compound	case	functional	remark	result
HCOOH* dissociation into HCOO* + H* on the Ir(111) surface at an acac coverage of 3.1 nm⁻²	1.61 nm² cell, acac: acetylacetonate	harmonic transition-state theory on rev-vdW-DF2	this method missed its lab check on clean surfaces' barriers; the layer rearranges into a lower form than its reference; the layer has a lower arrangement that the search missed; counts from the reactant's rearranged layer; the top may be too high, as its layer is in a higher form than the reactant's; the search may have missed a lower arrangement of the layer	log10 of the forward rate constant in s⁻¹ (200 °C) 4.3; log10 of the forward rate constant in s⁻¹ (300 °C) 5.5; log10 of the forward rate constant in s⁻¹ (400 °C) 6.4
formation of 2 carbon adatoms from surface-bound C2 on the rhodium (100) face	-	harmonic transition-state theory on optB88-vdW//rev-vdW-DF2	the same calculation in rev-vdW-DF2 missed its lab check on barriers	log10 of the forward rate constant in s⁻¹ (200 °C) 3.0; log10 of the forward rate constant in s⁻¹ (300 °C) 4.6; log10 of the forward rate constant in s⁻¹ (400 °C) 5.8; log10 of the backward rate constant in s⁻¹ (300 °C, per site at unit coverages) -9.8